First-principles data

| Compound | Symmetry | Case | Theory | Remark | Result |
|---|---|---|---|---|---|
| Cd8S5SeTe2 | Pmm2 | Mn substitutional on Cd (site 1 of 6), 1 out of 16 | DFT (r2SCAN) | - | lattice constant a 4.306 Å; lattice constant b 8.612 Å; lattice constant c 12.00 Å; mean distance from the doped site to its 4 nearest neighbours 2.585 Å; change in volume per atom -0.820 % |
| Ga5AlPNAs4 | Cm | - | PET-OMat-S (machine-learned potential) | - | bulk modulus 70 GPa |
| Y2CoZn | Fm-3m | (110) surface, 4.8 Å film | hybrid DFT (HSE06) | - | calculated band gap 0.00 eV |
| RbH2SeI | Pmma | Na substituting for Rb, 1 in 8 | DFT (LDA) | - | calculated widest gap near the Fermi level 3.276 eV; calculated gap between filled and empty levels 3.276 eV |
| BiNb2Pd9 | P4/mmm | - | HSEsol | - | density of states within about 0.4 eV of the Fermi level 0.465 states/eV per atom |
| Ga4Se3Te | Pmn21 | neutral vacancy on the Te sublattice, relative to the pure elements, supercell of 32 atoms | HSE06+D3(BJ) | doubtful: it includes the strain energy of another functional's geometry | defect formation energy 3.16 eV |
| Ba2NiO6Pt | P3m1 | - | optB88-vdW | - | mean electron mass 1.86 m_e |
| CaLaPt4Sn2 | P-6m2 | - | DFT (r2SCAN) | - | lattice constant a 4.571 Å; lattice constant c 9.393 Å |